Calculated properties

BaMgSnAs2 (Cmc21), (100) surface, 9.1 Å film by PBEsol → mean distance to the nearest neighbour 2.732 Å, distance between the film's outermost nuclei 6.941 Å, shortest distance between two atoms 2.557 Å
BaY3Ru (P63/mmc), (10-10) surface, 20.2 Å film by r²SCAN → mean distance to the nearest neighbour 2.946 Å, distance between the film's outermost nuclei 19.08 Å, shortest distance between two atoms 2.646 Å
SnSeTe (Pnma), (001) facet, 8.8 Å film by PBEsol → mean distance to the nearest neighbour 2.784 Å, distance between the film's outermost nuclei 7.703 Å, shortest distance between two atoms 2.686 Å
ScBN2 (C2/m), (001) facet, 9.8 Å film by r²SCAN → mean distance to the nearest neighbour 1.690 Å, distance between the film's outermost nuclei 7.246 Å, shortest distance between two atoms 1.429 Å
GaAl4N2As3 (R3m), (11-20) facet, 3.7 Å film by r²SCAN → mean distance to the nearest neighbour 2.113 Å, distance between the film's outermost nuclei 2.932 Å, shortest distance between two atoms 1.797 Å
RuNiAl (Cmcm), (001) facet, 9.4 Å film by PBEsol → mean distance to the nearest neighbour 2.503 Å, distance between the film's outermost nuclei 7.721 Å, shortest distance between two atoms 2.466 Å
InGaP2 (Cm), (010) surface, 10.0 Å film by HSE06 → mean distance to the nearest neighbour 2.398 Å, distance between the film's outermost nuclei 8.585 Å, shortest distance between two atoms 2.320 Å
Nb6Mo5Al (Immm), (001) facet, 6.8 Å film by r²SCAN → mean distance to the nearest neighbour 2.722 Å, distance between the film's outermost nuclei 4.537 Å, shortest distance between two atoms 2.656 Å
CrIr5 (P-62m), (10-10) facet, 12.2 Å film by PBEsol → mean distance to the nearest neighbour 2.586 Å, distance between the film's outermost nuclei 10.59 Å, shortest distance between two atoms 2.548 Å
ordered Cd0.2Hg0.4Zn0.4Se (I-4m2), (100) facet, 8.3 Å film by HSE06 → mean distance to the nearest neighbour 2.514 Å, distance between the film's outermost nuclei 7.036 Å, shortest distance between two atoms 2.411 Å
InGa4P5 (R3m), (11-20) surface, 7.8 Å film by HSE06 → mean distance to the nearest neighbour 2.356 Å, distance between the film's outermost nuclei 6.813 Å, shortest distance between two atoms 2.322 Å
TlSbO4 (Cmmm), (010) facet, 10.8 Å film by r²SCAN → mean distance to the nearest neighbour 2.032 Å, distance between the film's outermost nuclei 9.791 Å, shortest distance between two atoms 1.939 Å
NiSi (Pmmn), (001) facet, 9.4 Å film by r²SCAN → mean distance to the nearest neighbour 2.338 Å, distance between the film's outermost nuclei 7.854 Å, shortest distance between two atoms 2.334 Å
Hf2CBi (P6_3/mmc), (11-20) facet, 3.4 Å film by r²SCAN → mean distance to the nearest neighbour 2.380 Å, distance between the film's outermost nuclei 3.450 Å, shortest distance between two atoms 2.164 Å
ordered In0.4Al0.6N (C2), (100) facet, 7.3 Å film by HSE06 → mean distance to the nearest neighbour 1.875 Å, distance between the film's outermost nuclei 7.013 Å, shortest distance between two atoms 1.765 Å
MgYPt4Al2 (R-3m), (11-20) facet, 8.6 Å film by r²SCAN → mean distance to the nearest neighbour 2.589 Å, distance between the film's outermost nuclei 7.200 Å, shortest distance between two atoms 2.493 Å
SrNi2Sb2 (P4/nmm), (100) facet, 8.9 Å film by r²SCAN → mean distance to the nearest neighbour 2.609 Å, distance between the film's outermost nuclei 7.174 Å, shortest distance between two atoms 2.458 Å
Y2S2Se (Immm), (100) facet, 12.0 Å film by HSE06 → mean distance to the nearest neighbour 2.638 Å, distance between the film's outermost nuclei 10.31 Å, shortest distance between two atoms 2.514 Å
MoPd2 (Cmcm), (100) facet, 4.1 Å film by r²SCAN → mean distance to the nearest neighbour 2.725 Å, distance between the film's outermost nuclei 2.863 Å, shortest distance between two atoms 2.725 Å
TaMo6 (I4/mmm), (100) surface, 6.3 Å film by r²SCAN → mean distance to the nearest neighbour 2.541 Å, distance between the film's outermost nuclei 4.937 Å, shortest distance between two atoms 2.490 Å
TaAlN2 (P3m1), (11-20) facet, 9.3 Å film by PBEsol → mean distance to the nearest neighbour 1.892 Å, distance between the film's outermost nuclei 7.949 Å, shortest distance between two atoms 1.819 Å
Y2FeGa6, slab model of the (111) surface, about 15 Å thick (on the ordered crystal's own axes), with Al for the outermost Ga by PBEsol → mean distance to the nearest neighbour 2.537 Å, height between the outermost atoms 13.05 Å, distance from a replaced site to the nearest atom of the rest of the film 2.440 Å
CaPb2Te3, slab model of the (010) surface, about 10 Å thick, with Ba for the outermost Ca by PBEsol → mean distance to the nearest neighbour 3.146 Å, height between the outermost atoms 6.688 Å, distance from a replaced site to the nearest atom of the rest of the film 3.324 Å
BaPt2Ga2, slab model of the (100) surface, about 9 Å thick, with Al for the outermost Ga by PBEsol → mean distance to the nearest neighbour 2.650 Å, height between the outermost atoms 6.862 Å, distance from a replaced site to the nearest atom of the rest of the film 2.483 Å
HgP2 (Cm), (11-20) surface, 10.0 Å film by r²SCAN → mean distance to the nearest neighbour 2.404 Å, distance between the film's outermost nuclei 8.255 Å, shortest distance between two atoms 2.144 Å
Pb3Sn2SSe4 (I4/mmm), (100) facet, 6.4 Å film by r²SCAN → mean distance to the nearest neighbour 2.795 Å, distance between the film's outermost nuclei 4.226 Å, shortest distance between two atoms 2.638 Å
IrInO4 (P2_1/c), (001) facet, 7.8 Å film by r²SCAN → mean distance to the nearest neighbour 1.941 Å, distance between the film's outermost nuclei 6.970 Å, shortest distance between two atoms 1.832 Å
Ca2AlSi (Amm2), (010) facet, 15.5 Å film by r²SCAN → mean distance to the nearest neighbour 2.814 Å, distance between the film's outermost nuclei 13.63 Å, shortest distance between two atoms 2.457 Å
Zr3Mn2Zn (P4/mmm), (101) facet, 12.1 Å film by PBEsol → mean distance to the nearest neighbour 2.675 Å, distance between the film's outermost nuclei 11.21 Å, shortest distance between two atoms 2.485 Å
Mg6RhBi2 (P-62m), (10-10) facet, 21.1 Å film by r²SCAN → mean distance to the nearest neighbour 2.788 Å, distance between the film's outermost nuclei 18.95 Å, shortest distance between two atoms 2.605 Å
ZrTi2Nb6 (C2/m), (010) surface, 9.2 Å film by r²SCAN → mean distance to the nearest neighbour 2.698 Å, distance between the film's outermost nuclei 7.431 Å, shortest distance between two atoms 2.590 Å
ZrPd2Cu (Pmmn), (100) surface, 9.1 Å film by r²SCAN → mean distance to the nearest neighbour 2.701 Å, distance between the film's outermost nuclei 6.873 Å, shortest distance between two atoms 2.689 Å